1. Sc2CoCuSn2 (Pmc21), (001) surface, no spin: PBEsol surface energy σ 1.44 J/m²
2. WGeAs (#12), (10-1) slab: PBEsol surface energy σ 1.54 J/m²
3. SrPt₂As₂ (strontium platinum arsenide) (#14), (302) slab: r2SCAN+rVV10 surface energy σ 0.90 J/m²
4. Ba₅Sb₂O₂ (#123), (001) slab: r2SCAN+rVV10 (remark: may be polar) surface energy σ 0.67 J/m²
5. Lu₃NiGa₅ intermetallic (#189), (20-21) slab, no spin: r²SCAN surface energy σ 1.50 J/m²
6. Tc₃Fe₁₃ intermetallic (#38), (211) slab: r²SCAN surface energy σ 2.74 J/m²
7. Sc6Co2In (Immm), (100) surface: r²SCAN surface energy σ 1.41 J/m²
8. Fe₂ZnCu₆Si₃S₁₂ (#82), (103) slab: r²SCAN (remark: may be polar) surface energy σ 0.56 J/m²
9. Ti2VMo2 (R-3m), (0001) surface: r²SCAN surface energy σ 2.41 J/m²
10. ordered Mg₀.₇₅Zn₀.₂₅O (#31), (110) slab: r²SCAN surface energy σ 1.43 J/m²
11. Ba3Si6O12N2 (P-3), (0001) surface: r²SCAN (remark: may be polar) surface energy σ 1.34 J/m²
12. ScHf₅Si₄ (scandium hafnium silicide) (#83), (100) slab: r²SCAN surface energy σ 1.95 J/m²
13. CuZn2GaS4 (I-42m), (001) surface: r²SCAN surface energy σ 0.77 J/m²
14. ZrLaSbO₆ (#33), (310) slab: r²SCAN surface energy σ 1.22 J/m²
15. HfVB₄ (hafnium vanadium boride) (#191), (10-13) slab: r²SCAN surface energy σ 2.91 J/m²
16. ordered Sr₀.₅Ca₀.₅TiO₃ (#26), (010) slab: r²SCAN surface energy σ 1.08 J/m²
17. NiSc₇Br₁₂ (nickel scandium bromide) (#148), (11-20) slab: r²SCAN surface energy σ 0.15 J/m²
18. GeTeSe (P21/m), (10-2) surface: r2SCAN+rVV10 surface energy σ 0.29 J/m²
19. π-erbium borate, (31-1) slab: r²SCAN surface energy σ 0.99 J/m²
20. Zr₃NbC₄ (zirconium niobium carbide) (#166), (01-18) slab: r²SCAN surface energy σ 1.58 J/m²
21. YVB4 (Pbam), (041) surface: r²SCAN surface energy σ 2.53 J/m²
22. CsRb₂LuTe₃ (cesium rubidium lutetium telluride) (#12), (110) slab: r²SCAN surface energy σ 0.19 J/m²
23. ZnSnB₂O₆ (#148), (01-12) slab: r²SCAN surface energy σ 1.01 J/m²
24. Ca₅P₈ (calcium phosphide) (#12), (010) slab: r²SCAN surface energy σ 0.72 J/m²